Simulation summary

At the harmonic transition-state theory on rev-vdW-DF2 level, the elementary step (CH$_3$)$_3$CNH$_2$* → CH$_3$C(CH$_2$)(CH$_3$)NH$_2$* + H* on F-covered Ru(0001) with 11.8 preadsorbed F atoms per nm² (1.02 nm² cell) (remark: this method missed its lab check on clean surfaces' barriers; the barrier may be too high, as the path starts above the reactants' lowest state; may be too fast, as any rise to the separated fragments isn't counted) shows a decadic logarithm of the forward rate coefficient in s⁻¹ at 200 °C of -0.8, a decadic logarithm of the forward rate coefficient in s⁻¹ at 300 °C of 1.4 and a decadic logarithm of the forward rate coefficient in s⁻¹ at 400 °C of 2.9.

According to harmonic transition-state theory on RPBE//rev-vdW-DF2, CH$_3$CH$_2$I* → C$_2$H$_5$* + I* on Rh(111) with 1.3 hfac ligands per nm² preadsorbed (1.57 nm² cell, hfac: hexafluoroacetylacetonate) (remark: further bonds break past the saddle) has a decadic logarithm of the forward rate coefficient in s⁻¹ at 200 °C of 10.8, a decadic logarithm of the forward rate coefficient in s⁻¹ at 300 °C of 11.2, a decadic logarithm of the forward rate coefficient in s⁻¹ at 400 °C of 11.4 and a log10 of the site-normalized backward rate constant in s⁻¹ at unit coverages, 300 °C of 2.5.